Relaxed structures from a DFT study of Ba on Hf's site next to Ta on Hf's site in HfO2 (P21/c)

They can include metastable forms and reference structures, such as a clean host or a free molecule. Learned potentials proposed many of the starting structures, and made any amorphous part.

A periodic cell (BaHf46O96Ta, charge -1), relaxed in r2SCAN:
144
Lattice="-4.2421 10.3633 -5.2226 4.2421 10.3633 5.2226 11.0983 -5.1817 -5.2226" pbc="T T T"
Hf 7.758 7.611 -8.929
O 6.048 6.564 -8.127
O 6.431 3.697 -7.976
O 6.645 9.172 -7.745
O 8.444 1.794 -6.99
O 3.357 6.926 -7.009
O 8.457 7.277 -7.031
Hf -0.022 7.993 -6.74
Hf 5.128 7.96 -6.748
Ba 7.425 5.228 -6.434
Hf 7.295 0.203 -6.321
Hf 2.186 5.398 -6.323
Hf 2.203 10.567 -6.293
Hf 7.322 10.592 -6.312
O 3.897 4.34 -6.057
O 9.114 9.636 -6.087
O 9.045 -0.842 -6.045
O -1.184 9.506 -6.014
O 3.926 9.492 -6.036
O 9.488 4.293 -5.833
O 10.865 -3.842 -5.393
O 5.712 1.25 -5.356
O 10.872 1.345 -5.328
O 0.612 6.524 -5.341
O 10.839 6.516 -5.276
O 0.62 11.694 -5.319
O 5.715 11.697 -5.341
O 10.862 11.718 -5.32
O 5.629 6.612 -5.188
O 1.118 9.026 -5.099
O 6.279 9.055 -5.124
O 6.021 3.661 -5.032
O 8.04 0.881 -4.418
O 2.884 6.004 -4.389
O -2.207 11.209 -4.359
O 2.927 11.2 -4.395
O 8.031 11.225 -4.39
Hf 4.665 10.122 -4.15
Hf 9.727 15.333 -4.171
Hf 9.758 -0.2 -4.126
Hf 4.647 4.968 -4.13
O 8.233 6.003 -4.111
Hf -0.467 10.149 -4.116
Hf 9.76 10.138 -4.141
Ta 9.795 4.939 -4.046
Hf 6.828 2.338 -3.696
Hf 12.041 2.368 -3.684
Hf 6.859 7.539 -3.685
Hf 1.775 7.553 -3.707
Hf 11.999 7.564 -3.699
Hf 1.755 12.726 -3.69
Hf 6.824 12.733 -3.711
Hf 11.951 12.732 -3.72
O 8.619 3.466 -3.458
O -1.541 13.816 -3.525
O 3.489 13.781 -3.453
O 8.55 -1.672 -3.417
O 3.474 3.446 -3.408
O 3.499 8.608 -3.434
O 8.604 8.618 -3.445
O -1.686 8.682 -3.361
O 8.414 13.891 -3.428
O 5.291 1.25 -2.72
O 10.413 1.294 -2.723
O 0.207 6.416 -2.733
O 5.292 6.412 -2.667
O 10.457 6.405 -2.719
O 10.408 11.536 -2.717
O 0.17 11.61 -2.695
O 5.262 11.588 -2.72
O 5.293 16.802 -2.728
O 5.783 -1.247 -2.491
O 0.696 3.924 -2.498
O 5.804 3.921 -2.477
O 10.86 3.956 -2.503
O 0.685 9.088 -2.494
O 5.807 9.082 -2.521
O 10.916 9.065 -2.492
O 0.726 14.316 -2.509
O 5.751 14.288 -2.5
O 2.502 1.741 -1.775
O 7.602 1.735 -1.784
O 12.714 1.792 -1.761
O 2.483 6.938 -1.778
O 12.731 6.922 -1.792
O 2.472 12.102 -1.784
O 7.556 12.075 -1.802
O 2.493 17.291 -1.78
O 7.565 6.966 -1.732
Hf -0.883 2.813 -1.526
Hf 4.227 2.815 -1.514
Hf 9.325 2.796 -1.511
Hf -0.84 7.908 -1.547
Hf 4.222 7.983 -1.519
Hf 9.317 7.992 -1.52
Hf 9.25 13.134 -1.542
Hf -0.875 13.207 -1.543
Hf 4.207 13.154 -1.527
Hf 1.323 0.223 -1.088
Hf 1.35 5.385 -1.084
Hf 6.43 5.398 -1.078
Hf 11.543 5.421 -1.076
Hf 6.414 10.557 -1.09
Hf 1.331 15.766 -1.075
Hf 1.309 10.559 -1.05
O 8.162 4.337 -0.838
O 13.263 4.334 -0.834
O 3.088 4.364 -0.846
O 3.086 9.535 -0.837
O 8.159 9.506 -0.824
O 3.06 14.692 -0.829
O 4.865 6.534 -0.09
O 9.945 6.517 -0.122
O 4.875 11.697 -0.118
O 5.372 3.842 0.112
O 10.443 3.842 0.091
O 0.247 3.874 0.103
O 5.373 9.025 0.101
O 10.467 9.013 0.108
O 0.265 14.221 0.12
O 5.357 14.197 0.107
O 0.265 19.408 0.052
O 0.499 9.068 0.26
O 2.077 6.031 0.825
O 7.152 6.013 0.849
O 12.244 6.062 0.794
O 7.169 11.211 0.817
O 2.105 11.259 0.816
O 2.079 16.396 0.83
Hf 3.828 4.984 1.089
Hf 8.887 4.965 1.086
Hf 8.895 10.142 1.081
Hf 3.802 10.158 1.08
Hf 3.8 15.317 1.075
Hf 6.004 7.562 1.532
Hf 11.112 7.572 1.537
Hf 6.011 12.739 1.526
O 2.684 8.618 1.806
O 7.734 8.617 1.79
O 2.63 13.817 1.79
O 4.434 6.45 2.523
O 4.443 11.626 2.483
O 4.965 9.126 2.707
Hf 3.38 8.005 3.7

A periodic cell (BaHf46O96Ta, charge -2, net moment 1 μB), relaxed in r2SCAN:
144
Lattice="-4.2421 10.3633 -5.2226 4.2421 10.3633 5.2226 11.0983 -5.1817 -5.2226" pbc="T T T"
Hf 7.761 7.599 -8.922
O 6.056 6.55 -8.115
O 6.43 3.702 -7.973
O 6.649 9.162 -7.746
O 3.349 6.926 -7.008
O 8.468 7.256 -7.035
O 8.44 1.847 -6.945
Hf -0.02 7.994 -6.744
Hf 5.129 7.953 -6.745
Ba 7.421 5.209 -6.394
Hf 7.304 0.215 -6.319
Hf 2.183 5.397 -6.32
Hf 2.205 10.567 -6.298
Hf 7.317 10.59 -6.31
O 9.051 -0.839 -6.057
O 3.889 4.337 -6.059
O 9.109 9.627 -6.076
O 9.602 4.447 -5.957
O -1.18 9.512 -6.023
O 3.931 9.495 -6.046
O 10.864 -3.847 -5.39
O 5.713 1.247 -5.361
O 10.858 1.315 -5.327
O 0.605 6.525 -5.338
O 10.882 6.577 -5.285
O 0.623 11.693 -5.321
O 5.715 11.699 -5.348
O 10.867 11.731 -5.317
O 5.595 6.611 -5.196
O 1.122 9.023 -5.118
O 6.282 9.05 -5.127
O 5.998 3.65 -5.024
O 8.027 0.847 -4.4
O 2.874 5.993 -4.386
O -2.203 11.203 -4.361
O 2.925 11.191 -4.394
O 8.034 11.241 -4.397
Hf 4.674 10.118 -4.151
Hf 9.726 15.332 -4.17
Hf 9.761 -0.211 -4.127
Hf 4.645 4.971 -4.126
Ta 9.846 4.958 -4.101
O 8.186 6.047 -4.102
Hf -0.46 10.147 -4.119
Hf 9.763 10.145 -4.132
Hf 6.855 2.35 -3.688
Hf 12.022 2.363 -3.685
Hf 6.885 7.508 -3.687
Hf 1.774 7.555 -3.71
Hf 11.989 7.557 -3.692
Hf 1.758 12.721 -3.69
Hf 6.819 12.736 -3.719
Hf 11.963 12.745 -3.709
O 8.614 3.44 -3.475
O -1.544 13.817 -3.525
O 3.489 13.779 -3.455
O 8.559 -1.695 -3.427
O 3.467 3.447 -3.405
O 3.505 8.598 -3.448
O -1.66 8.664 -3.375
O 8.595 8.664 -3.416
O 8.413 13.892 -3.428
O 5.292 1.252 -2.716
O 10.41 1.279 -2.723
O 0.206 6.423 -2.727
O 5.284 6.412 -2.662
O 10.424 6.449 -2.683
O 10.42 11.546 -2.713
O 0.173 11.612 -2.703
O 5.261 11.598 -2.727
O 5.287 16.802 -2.722
O 5.787 -1.247 -2.499
O 0.694 3.927 -2.498
O 5.794 3.922 -2.47
O 10.888 3.947 -2.505
O 0.714 9.094 -2.533
O 5.794 9.1 -2.513
O 10.928 9.08 -2.49
O 0.727 14.317 -2.505
O 5.749 14.291 -2.501
O 2.497 1.744 -1.771
O 7.598 1.743 -1.771
O 12.722 1.777 -1.763
O 2.484 6.939 -1.779
O 12.741 6.912 -1.794
O 2.475 12.104 -1.786
O 7.554 12.075 -1.806
O 2.489 17.299 -1.769
O 7.549 6.99 -1.7
Hf -0.881 2.808 -1.528
Hf 4.229 2.814 -1.515
Hf 9.324 2.811 -1.537
Hf -0.804 7.939 -1.52
Hf 4.227 7.989 -1.524
Hf 9.322 7.992 -1.52
Hf 9.247 13.132 -1.541
Hf -0.874 13.212 -1.538
Hf 4.204 13.154 -1.528
Hf 1.323 0.221 -1.088
Hf 1.349 5.387 -1.082
Hf 6.43 5.404 -1.081
Hf 11.531 5.42 -1.092
Hf 1.297 10.557 -1.052
Hf 6.414 10.554 -1.091
Hf 1.326 15.768 -1.067
O 3.105 9.553 -0.853
O 8.162 4.348 -0.84
O 13.264 4.333 -0.835
O 3.089 4.365 -0.845
O 8.158 9.518 -0.813
O 3.061 14.7 -0.829
O 4.862 6.536 -0.087
O 9.941 6.516 -0.106
O 4.877 11.7 -0.119
O 5.37 3.84 0.116
O 10.44 3.845 0.086
O 0.25 3.86 0.102
O 0.555 8.966 0.148
O 5.377 9.022 0.108
O 10.471 9.01 0.103
O 0.267 14.245 0.13
O 5.353 14.197 0.107
O 0.27 19.411 0.058
O 2.073 6.026 0.826
O 12.243 6.058 0.791
O 2.097 11.236 0.82
O 7.169 11.215 0.825
O 7.144 6.006 0.86
O 2.073 16.389 0.851
Hf 3.826 4.984 1.088
Hf 8.886 4.966 1.085
Hf 8.901 10.148 1.077
Hf 3.795 10.153 1.075
Hf 3.797 15.319 1.082
Hf 6.003 7.562 1.534
Hf 11.11 7.567 1.532
Hf 6.009 12.738 1.526
O 2.676 8.615 1.804
O 7.736 8.616 1.789
O 2.637 13.803 1.782
O 4.434 6.448 2.524
O 4.444 11.623 2.482
O 4.96 9.124 2.709
Hf 3.372 8.006 3.7

A periodic cell (BaHf46O96Ta, charge -3, net moment 2 μB), relaxed in r2SCAN:
144
Lattice="-4.2421 10.3633 -5.2226 4.2421 10.3633 5.2226 11.0983 -5.1817 -5.2226" pbc="T T T"
Hf 7.761 7.594 -8.921
O 6.061 6.544 -8.108
O 6.44 3.706 -7.963
O 6.651 9.156 -7.746
O 8.442 1.808 -6.973
O 3.349 6.921 -7.005
O 8.475 7.248 -7.045
Hf 5.133 7.949 -6.741
Hf -0.019 7.993 -6.743
Ba 7.435 5.21 -6.36
Hf 7.304 0.213 -6.323
Hf 2.182 5.395 -6.315
Hf 2.206 10.567 -6.299
Hf 7.31 10.599 -6.315
O 3.886 4.334 -6.057
O 9.1 9.618 -6.068
O 9.047 -0.856 -6.049
O 9.584 4.39 -5.985
O -1.174 9.519 -6.031
O 3.931 9.49 -6.046
O 10.869 -3.849 -5.386
O 5.712 1.241 -5.368
O 5.713 11.71 -5.355
O 10.85 1.309 -5.328
O 0.606 6.524 -5.338
O 10.883 6.59 -5.291
O 0.623 11.691 -5.321
O 10.868 11.733 -5.32
O 5.582 6.61 -5.192
O 1.123 9.019 -5.123
O 6.284 9.051 -5.131
O 5.992 3.643 -5.019
O 8.019 0.825 -4.401
O 2.874 5.988 -4.384
O -2.2 11.199 -4.362
O 2.923 11.186 -4.392
O 8.034 11.252 -4.405
Hf 4.68 10.119 -4.156
Hf 9.731 15.329 -4.165
Hf 9.761 -0.214 -4.126
Hf 4.647 4.97 -4.123
Ta 9.925 4.966 -4.097
O 8.201 6.082 -4.101
Hf -0.458 10.141 -4.12
Hf 9.761 10.145 -4.13
Hf 6.877 2.354 -3.68
Hf 12.006 2.377 -3.69
Hf 6.904 7.497 -3.685
Hf 11.981 7.543 -3.683
Hf 1.773 7.553 -3.71
Hf 1.757 12.718 -3.691
Hf 6.816 12.741 -3.727
Hf 11.962 12.739 -3.711
O 8.607 3.401 -3.474
O 3.51 8.596 -3.456
O -1.546 13.821 -3.526
O 3.486 13.777 -3.451
O 8.561 -1.703 -3.423
O 3.466 3.446 -3.403
O -1.65 8.643 -3.404
O 8.589 8.685 -3.395
O 8.415 13.895 -3.425
O 5.287 1.248 -2.711
O 10.41 1.27 -2.724
O 0.22 6.406 -2.736
O 5.287 6.411 -2.661
O 0.173 11.611 -2.708
O 5.262 11.605 -2.734
O 10.403 11.555 -2.718
O 5.285 16.801 -2.712
O 10.431 6.504 -2.63
O 5.79 -1.25 -2.5
O 0.697 3.919 -2.495
O 5.79 3.924 -2.464
O 10.969 3.909 -2.482
O 0.722 9.092 -2.547
O 5.791 9.111 -2.511
O 10.933 9.093 -2.489
O 0.725 14.315 -2.503
O 5.747 14.292 -2.498
O 2.496 1.747 -1.767
O 7.598 1.732 -1.764
O 12.739 1.757 -1.776
O 2.49 6.941 -1.783
O 12.767 6.887 -1.803
O 2.477 12.104 -1.793
O 7.552 12.08 -1.809
O 2.488 17.302 -1.765
O 7.543 6.999 -1.678
Hf 9.318 2.847 -1.569
Hf -0.88 2.806 -1.528
Hf 4.232 2.813 -1.515
Hf -0.811 7.942 -1.525
Hf 4.232 7.994 -1.53
Hf 9.326 7.988 -1.509
Hf 9.252 13.13 -1.54
Hf -0.874 13.214 -1.534
Hf 4.202 13.151 -1.529
Hf 1.324 0.219 -1.088
Hf 1.347 5.394 -1.082
Hf 6.425 5.408 -1.076
Hf 11.522 5.42 -1.092
Hf 1.291 10.556 -1.055
Hf 6.419 10.556 -1.093
Hf 1.325 15.766 -1.067
O 3.117 9.561 -0.866
O 8.139 4.342 -0.819
O 13.267 4.327 -0.824
O 3.088 4.366 -0.849
O 8.156 9.529 -0.806
O 3.061 14.699 -0.832
O 4.859 6.54 -0.087
O 9.929 6.511 -0.081
O 4.884 11.703 -0.122
O 5.364 3.84 0.119
O 0.253 3.859 0.104
O 10.43 3.859 0.092
O 0.594 8.974 0.127
O 5.381 9.024 0.109
O 10.468 9.001 0.106
O 5.352 14.197 0.11
O 0.266 14.251 0.133
O 0.273 19.412 0.06
O 2.073 6.03 0.819
O 12.249 6.062 0.788
O 2.115 11.25 0.799
O 7.169 11.216 0.831
O 2.073 16.385 0.842
O 7.134 6.003 0.873
Hf 3.819 4.988 1.087
Hf 8.88 4.967 1.092
Hf 3.794 10.153 1.068
Hf 8.905 10.151 1.078
Hf 3.795 15.314 1.085
Hf 6.001 7.565 1.536
Hf 11.11 7.562 1.536
Hf 6.009 12.738 1.528
O 2.684 8.618 1.801
O 7.739 8.613 1.788
O 2.634 13.806 1.789
O 4.437 6.446 2.523
O 4.449 11.617 2.48
O 4.965 9.121 2.712
Hf 3.367 8.008 3.696
